Calculated properties

With MACE-MPA-0 (machine-learned potential), we obtain for Ba₂NiZn₃Si₂ in P3m1, trigonal a formation energy of -0.25 eV per atom.
With revTPSS, we obtain for Pd₂PtGa₂ in C2, monoclinic a density of states within about 0.2 eV of the Fermi level of 0.198 states/eV per atom.
Calculations on Eu2AuGe in Fm-3m (+0.75% shear strain between [001] and [110]) with GGA-PBEsol yield a density of states within about 0.2 eV of the Fermi level of 3.246 states/eV per atom, a mean Fermi velocity of 0.795 10⁵ m/s, a spin polarisation near the Fermi level of 87.74 %, a largest spin moment on one atom of 6.472 μB, an energy relative to the unstrained cell of 0.140 meV/atom and a shear stress of 0.251 GPa.
Calculations on MgSc2Fe in P4/mmm with MACE-MPA-0 (machine-learned potential) (remark: without LO-TO splitting) yield a highest zone-center phonon frequency of 245 cm⁻¹.